First-principles data

When the etch step (*O)3SiF + HF(g) → (*O)2SiF2 + *OH (HF breaking the Si-O back bond; biaxially strained by +4%) on α-cristobalite SiO2(101) with 4.9 single silanols per nm² (1.76 nm² cell) is calculated with HSE06-D3(BJ)//r2SCAN+rVV10 with a ωB97M-V cluster correction (remark: not checked against measurements), the initial-state adsorption energy E_ad (negative for binding) is -0.74 eV and the reaction energy from separated reactants to product is -0.27 eV.